Computed values

crystal  symmetry  functional  calculated energy gap [eV]  experiment
Ge1 La2 S1  I4$_1$/amd  TASK  0.00  -
Cu2 Mg1 Si1 Te4  I-42m  DD-r2SCANH with spin-orbit coupling  1.42  -
Ge1 O3 Ti1  I4/m  HSE06  3.07  -
strontium nickel arsenide SrNi$_4$As$_2$  P4$_2$/mnm  r2SCAN  0.00  -
cubic Hf3N4  I-43d  DD-r2SCANH with spin-orbit coupling  1.84  band gap = 1.8 eV (cubic Th3P4 type, nearly direct; spectroscopy combined with theory, soft X-ray spectroscopy)
Cu1 In2 P1 Se2  I-4m2  HSE06  0.78  -
La3Ni6Zn5  Immm  r2SCAN+rVV10  0.00  -
zirconium nickel arsenide Zr$_2$Ni$_2$As$_3$  C2/m  r2SCAN  0.00  -